At the r²SCAN+rVV10 level, the reaction O-Si(OEt)3* + OH → O-Si(OEt)2(OCHMe)* + H2O (hydrogen abstraction by a radical; following O-H* + Si(OEt)4 → O-Si(OEt)3* + EtOH; the grafted Si is bonded to one O of the surface) on OH-terminated α-cristobalite SiO2(101) with 4.9 OH nm⁻² as single silanols (simulation box cross-sectional area: 1.63 nm2) shows a zero-point correction to the reaction energy (from the separated reactants to the separated products) of -0.05 eV.

According to HSE06-D3(BJ)//r²SCAN+rVV10, the reaction Ga* + 3 F* + H2(g) → Ga vacancy + GaHF2(g) + HF(g) at a top Ga atom (originally bonded to 5 F) on (01-12) GaF3 at the fivefold site (periodic surface cell, 2.01 nm² in area) (remark: r2SCAN+rVV10 missed its lab check on which materials etch) has an overall reaction energy per atom removed of 4.42 eV.

At the DFT-r2SCAN level, the B–vacancy pair in diamond (C) (μ_tot(q = -1) = 2 μB, μ_tot(q = -2) = 1 μB) (remark: the pair isn't bound at some charges; from an extrapolated curve; such barriers missed their lab check, and real ones can be far lower) shows a classical capture barrier from the configuration-coordinate curves (electron capture at charge -1) of 0.40 eV.

At the r²SCAN+rVV10 level, a surface Zr atom (bonded to 6 O, and to Cl of the adsorbate; 1.3 Å below the adsorbate-free surface's top heavy atom; one of 4 alike) beside the adsorbed product of the step TiCl3* → TiCl2* + Cl* (earlier: TiCl4 dissociates at its bond to Cl) on clean (-111) face of ZrO2 in the monoclinic phase (adsorbate coverage of 0.75 per nm²) (remark: the product may have lower forms) shows a shortest bond length Zr-O of 2.02 Å, a longest bond length Zr-O of 2.26 Å and a bond length Zr-Cl (to the adsorbate) of 2.71 Å.